DFT results

lanthanum oxide iodide (LaOI) (P4/nmm)
functional: r²SCAN
modulus of rigidity: 17 GPa
E-modulus: 41 GPa

Si₃As₂P (Amm2)
functional: r²SCAN
crystallographic density D_x: 2.92 g/cm³
E_coh per atom: 3.97 eV per atom

Fe₃AsO₆ (P1)
functional: r²SCAN+U
largest atom-resolved magnetic moment: 3.90 μ_B
magnetization: 0.34 T
min(E_non-FM) − E_FM: -58 meV per magnetic atom

UZrN₂ (I4₁/amd)
functional: r²SCAN
remark: the magnetic order is undecided
magnetization M: 0.44 μ_B/atom